Computed values

Crystal, Symmetry, System, Functional, Surface energy [J m⁻²]
La₆ZnBi₂(10-10) surface, P-62m, 22.4 Å film, PET-OMat-S (machine-learned potential), 0.62